DFT results

| crystal | space group | system | functional | specific surface energy [J m⁻²] |
|---|---|---|---|---|
| Th5AsS4(011) surface | Immm | - | DFT-r2SCAN | 1.08 |
| bismuth tungsten oxide Bi6WO12 | R-3 | (14-50) surface | DFT-r2SCAN | 0.28 |
| tantalum tungsten boride TaWB | Cmcm | (061) surface | DFT-r2SCAN | 3.67 |
| lithium erbium tungsten oxide LiErW2O8 | P2/c | (011) surface | DFT-r2SCAN | 0.58 |